First-principles data

| formula | space group | case | functional | remark | result |
|---|---|---|---|---|---|
| H_i near the interfaces of Hf₀.₅Zr₀.₅O₂ with a SiO₂ interlayer on Si(001) | - | depth 0.7 Å in a-SiO₂ from interface 1, top Si(001) face/SiO₂, binds to 2 Si in charge state +1 and to 1 Si in charge state -1 | HSE06 hybrid DFT | one site in one model; its rebonding leaves an atom further out short of a bond | total spin magnetic moment (q = 0) 1 μB; closest-neighbor bond length of the H atom, to Si, charge state 0 1.482 Å; IAO-based partial atomic charge on H at total charge 0 -0.18 e; Hirshfeld spin population of the most spin-polarized atom, Si, charge state 0 0.51 μB |
| Ni interstitial defect in hydrogenated amorphous silicon nitride with excess Si (SiN:H, 13 at.% H) | - | most stable site in each amorphous cell, cell-averaged | HSE06 on r2SCAN geometries | not checked against measurements; the glass is a bond-switching model; charge or spin leaves the guest in some cells | (0/-) charge transition level above the VBM 2.42 eV |
| sapphire (Al₂O₃) | - | complex of the O vacancy and N substituting for O, spin magnetic moments of 0 and 1 μB in charge states +3 and +2, respectively, metastable in charge state +2 | r2SCAN meta-GGA | it has rearranged away from the named sites; one vibration describes it poorly; such barriers missed their lab check, and real ones can be far lower | classical thermal barrier for hole capture from the 1D configuration-coordinate model, starting charge state +2 1.18 eV |
| non-crystalline In-Zn oxide of metal composition In:Zn = 1:2 | - | Zn atom (bonded to 4 O at 1.95 to 2.02 Å), non-defective cell, melt-quench realization 5 | HSE06 on r2SCAN geometries | such values missed their lab check; a learned potential made the glass | C_Q (e²qQ/h) of ⁶⁷Zn -12.1 MHz |
| NiSi | Pnma | C-C pair (C off-centre on a vacant Ni site), MnP type structure, 96-site supercell, 1.56 Å apart, on lattice sites 2.65 Å apart, sharing no host neighbours, one C beside 3 Si, one C beside 3 Si and 1 Ni | r2SCAN meta-GGA | - | off-center displacement of C (lower of 2 different values) 0.71 Å; off-center displacement of C (higher of 2 different values) 1.66 Å |
| elementary step MoI₄* + * → MoI₃* + I* on Mo₅Si₃(110) with Si termination | - | - | r2SCAN+rVV10//rev-vdW-DF2 | this method puts whole depositions too far uphill | reaction energy with each species adsorbed separately -2.50 eV |
| interstitial H near the interface of SiO2 on relaxed Si0.25Ge0.75(001) | - | 2.8 Å into the amorphous SiO2 from interface 2, bonded to 1 Ge at charge +1, bonded to 1 H at charge -1, Fermi level at the VBM of Si0.25Ge0.75, against H2 molecules | HSE06 hybrid DFT | one site in one model; its depth differs with its charge; not checked against measurements | E^f (q = +1) 0.79 eV |
| GaSb | F-43m | recoiling Ga atom, bonded to 4 Sb, 144-atom cell at 0 K, kicked along [-1 -0.72 0.65], 11° from pointing at a bonded neighbour, on a line that passes 0.5 Å from the Sb atom 2.6 Å ahead | r2SCAN molecular dynamics | the pseudopotentials are a few % off in the closest collision | peak kinetic energy of any non-PKA atom (14.3 eV recoil) 9.3 eV; peak kinetic energy of any non-PKA atom (15.7 eV recoil) 10.2 eV |
| wurtzite AlN | - | Ir substituting for Al, charge state -1, 3 unpaired electrons, free-carrier scattering neglected, defect concentration 1 × 10²⁰ cm⁻³, directionally averaged | PBEsol (partly with r2SCAN force constants) + T-matrix and Boltzmann transport | the same calculation in r2SCAN missed its lab check on dopants that give free carriers; leaves out scattering by the defect's spin or reorientation | κL (300 K, defect mass perturbation only) 111 W/m·K |
| one Si atom on suspended 1H-MoS₂ monolayer with a closest-spaced top–bottom pair of S vacancies | - | - | r2SCAN+rVV10 | bonds of the sheet break open; only between two bound sites, not for getting free; assumes that the spin changes freely | zero-point vibrational correction to the crossing barrier from the adsorbed minimum -0.01 eV |
| LaF₃ surface with (0001) orientation | - | ligand transfer F* + Ga(NMe2)3 → NMe2* + GaF(NMe2)2, which hands NMe2 to a top La atom (originally bonded to 9 F), 1.33 nm² slab cell | r2SCAN+rVV10 | - | length of the newly formed N-La bond in the product 2.66 Å |
| BN | F-43m | Si on B's site next to Si on B's site, in its lowest form at each charge | r2SCAN meta-GGA | the pair may not be bound; not checked against measurements | algebraically smallest eigenvalue of Pij, the elastic dipole tensor, in the +2 charge state with EF at the valence-band edge (positive if the crystal expands) 34.3 eV; median eigenvalue of Pij for q = +2 and EF = Ev (positive = lattice expansion) 34.7 eV; largest elastic dipole eigenvalue at charge +2, Fermi energy at the valence-band maximum (positive if the lattice expands) 34.8 eV |
| Rh | Fm3̄m | (111) cleavage through a layer of interstitial He, helium sheet concentration 4.0/nm², equivalent to 1 in every 4 primitive planar cells, neutral supercell, split at an interlayer distance of 2.19 Å and then relaxed, He on the exposed face | r2SCAN meta-GGA | r2SCAN probably overstates the clean faces' magnetism; the guest has left the surface | q_Bader(He) 0.00 e |
| clean h-La₂O₃(0001) surface | - | band of the Hf-Cl stretch of Cl bonded to Hf (mixed with the La-O stretch of O bonded to Hf and two La; one mode per cell) at the reacting site after the step HfCl4 → HfCl3* + Cl*, 1.2 nm² per periodic cell | DFT (PBEsol) | such values missed their lab check in r2SCAN+rVV10; other bonds also changed, which the equation doesn't show; the product may have lower forms | ω_harm 359 cm-1 |
| zircon-type HfSiO₄ | - | N substituting for O, spin magnetic moments of 1 and 0 μB in charge states +2 and +1, respectively, metastable in charge state +2 | DD-r2SCAN | one charge is never the lowest (negative U); the same atoms are lower as another defect; the spin is unsure; such values missed their lab check | photoluminescence linewidth at 0 K for recombination of a conduction-band electron with the defect in charge state +2 0.64 eV |
| bare Nb(110) | - | ordered monolayer of the carboxylic acid C19H38O2 (R-COOH → RCOO* + ½ H2, R = octadecyl), 5.21 molecules per nm², 2 per cell | rev-vdW-DF2 | this kind of calculation missed its lab check; such changes were mostly too negative; a carboxylate has bent over, and binds through its carbon too | change in work function after coating (Δφ) -1.14 eV |
| Si-doped polar orthorhombic Hf₀.₇₅Zr₀.₂₅O₂ (Pca2₁) with Si on 6.25% of cation sites | - | cell relaxed to zero stress, single Hf₂₃Zr₇Si₂O₆₄ SQS, all units switched together via the tetragonal structure | HSE06 on r2SCAN+rVV10 geometries | not checked against measurements; the path passes a structure below both polar states; the tetragonal structure is distorted | energy barrier to polarisation reversal, ΔEb 14.2 meV per formula unit |
| 4H-SiC | - | La substituting for C, 4H, C(h) site, q = +3, La off-center, no phonon–carrier scattering, orientational average | r2SCAN + T-matrix and Boltzmann transport | this method missed its lab check on dopants that give free carriers; the defect's scattering is probably a little low | lattice thermal conductivity κL (300 K, 1e17 defects/cm³) 423 W/m·K; 300 K lattice thermal conductivity at a defect density of 1E18 cm-3 387 W/m·K; phonon thermal conductivity at 300 K and a defect density of 1 × 10¹⁹ cm⁻³ 258 W/m·K; lattice heat conductivity for 1 × 10²⁰ defects per cubic centimetre at 300 K 100 W/m·K |
| NbN | P6̄m2 | Sb diffusion by exchange with a vacancy, substitutional on the N site, paired with V_N | optB86b-vdW on r2SCAN geometries | the same calculation in r2SCAN missed its lab check; a structure wasn't relaxed in its final electronic state | activation energy of diffusion at a fixed vacancy concentration 3.47 eV |
| β-Si₃N₄ | - | vanadium substituting for Si, charge -2, spin 3/2, about Cs symmetry, nucleus: Si with 4 N at 1.64 to 1.77 Å, 2.98 Å from the atom with the most spin | HSE06 hybrid DFT | the isotropic part lacks core polarization | smallest-magnitude principal value of the ²⁹Si hyperfine tensor -6.84 MHz; middle principal silicon-29 HFC value by magnitude -6.88 MHz; ²⁹Si principal hyperfine coupling constant of largest magnitude -8.35 MHz |
| the aqueous conversion of [Co(HSO4)(H2O)5]²⁺ (octahedral, singlet, ligand bound by 1 sulfuryl O, protonated at sulfuryl O) to [Co(HSO4)(H2O)5]²⁺ (octahedral, quintet, ligand bound by 1 sulfuryl O, protonated at sulfuryl O) | - | ligand, in any protonation state: sulfate | r2SCAN-D4/SMD//B3LYP-D4 with no outer waters | not checked against measurements | standard-state Gibbs free energy change (25 °C) 35.0 kJ/mol |
| reaction AlCpCl2* → AlCl2* + (Cp)* on Al-terminated NiAl(100) | - | - | rev-vdW-DF2 | this method puts whole depositions too far uphill; an adsorbate's ring lies on the surface, and has nearly left its metal | reaction energy with each species adsorbed separately -0.41 eV |
| Zr | P6₃/mmc | interstitial Fe (Feᵢ) diffusion | r2SCAN meta-GGA | - | magnetic moment of Fe in the lowest-energy state 0 μB; ground-state relaxation volume 12.5 Å^3; shortest Fe–Zr interatomic distance in the most stable configuration 2.40 Å |
| gaseous TeH(OtBu) | - | name: (tert-butoxo)hydridotellurium | ωB97M-V//ωB97X-D3(BJ) | not checked against measurements; the ion is at best metastable | IP_ad 7.97 eV |